rev-vdW-DF2 predicts that the band of the O-H stretch of weakly hydrogen-bonded OH bonded to Si (the lower in wavenumber of 2 such; one mode per cell) at the reacting site after the step Hf-O-H* + HfCl4 → Hf-O-HfCl3* + HCl (earlier: HfCl4 binds at O-H and loses Cl as HCl, then H2O replaces the grafted group's Cl with OH, releasing HCl (three times)) on α-cristobalite SiO2(101) with 4.9 single silanols per nm² (1.6 nm² cell) (remark: the product may have lower forms) has a mean bond length ⟨r⟩ of the stretching bonds of 0.982 angstrom.

rev-vdW-DF2 predicts that the band of the Si-Si stretch of SiH2 bonded to two Si (mixed with the Si-Si stretch of SiH3 bonded to Si; motion of the slab's own bonds; one mode per cell) at the reacting site after the step Si2H6(g) → Si2H5* + H* (at an adatom and the nearest rest atom (bare Si and bare Si)) on clean Si(111)-2×2 with adatoms (supercell cross-section 1.5 nm²) (remark: the product may have lower forms) has a mean bond length ⟨r⟩ of the stretching bonds of 2.357 angstrom.